Computed values

WSi2, (110) film, about 9 Å thick, with Mo for the outermost W / LDA / electronic density of states near the Fermi level (within about 0.2 eV): 0.475 states/eV per atom
ordered Ni₂Ge₀.₅Si₀.₅(100) surface in Pmn2₁, 7.5 Å thick layer / LDA / electronic density of states near the Fermi level (within about 0.2 eV): 0.658 states/eV per atom
C49 ZrSi₂ / r2SCAN / electronic density of states near the Fermi level (within about 0.2 eV): 0.197 states/eV per atom
VO2, (100) film, about 9 Å thick, with S for the outermost O / PBE / electronic density of states near the Fermi level (within about 0.2 eV): 0.380 states/eV per atom / spin polarization near EF: 85.82 % / max. atomic spin moment ms: 1.386 μB
WC-type TaC(112̄0) surface in P6̄m2, 9.2 Å thick layer / PBE / electronic density of states near the Fermi level (within about 0.2 eV): 0.546 states/eV per atom
WMo₂(101̄0) surface in P3̄m1, 7.7 Å thick layer / LDA / electronic density of states near the Fermi level (within about 0.2 eV): 0.895 states/eV per atom
Al₂Cu, (101) film, thickness ≈ 10 Å, Ru substituted for the outermost Cu / PBE / electronic density of states near the Fermi level (within about 0.2 eV): 0.384 states/eV per atom
PtAs₂(101̄1) surface in P3̄m1, 7.8 Å thick layer / PBE / electronic density of states near the Fermi level (within about 0.2 eV): 0.439 states/eV per atom